Calculated properties

Nb2Cd3Ir3 (R-3m), 2 + 2 superlattice by PET-OMat-S (machine-learned potential) => volume 17 Å³ per atom
TiCu2Al (P4/mmm) by PBEsol => net moment 0.2 μB per atom
BaPbTi$_{2}$O$_{6}$ (P4mm, No. 99), periodic 1/1 multilayer by HSE06 => calculated band gap 3.3 eV
SbGaSe2Te (R3m) by HSE06+D3 => volume 28 Å³ per atom
ordered NaCuBr$_{0.5}$Cl$_{0.5}$I (P3m1, No. 156), periodic 1/1 multilayer by GW (G0W0@PBEsol) => calculated band gap 2.5 eV
NiCu$_{3}$ (I4/mmm, No. 139) by PET-OMat-S (machine-learned potential) => volume 11 Å³ per atom
Sc4Hf2TlIn (P4/mmm), 1 + 1 superlattice by HSE06 => calculated band gap 0.0 eV
D023 ZrAl$_{3}$ by r²SCAN+rVV10 => density of states within about 0.4 eV of the Fermi level 0.251 states/eV per atom
MgHfZrPd (P4mm, No. 99) by HSE06 => density of states within about 0.4 eV of the Fermi level 0.436 states/eV per atom
tetragonal HfTiRhAu3 (P4mm), 2/2 superlattice by PBEsol => volume 17 Å³ per atom
L12 Ni$_{3}$Sn by r2SCAN => density of states within about 0.4 eV of the Fermi level 0.780 states/eV per atom
CdAlPd2 (Fm-3m) by PET-MAD-S 1.6 (machine-learned potential) => Poisson's ratio (Hill average) 0.416, longitudinal speed of sound in a polycrystal 4.286 km/s, transverse speed of sound in a polycrystal 1.622 km/s, elastic Debye temperature 218.9 K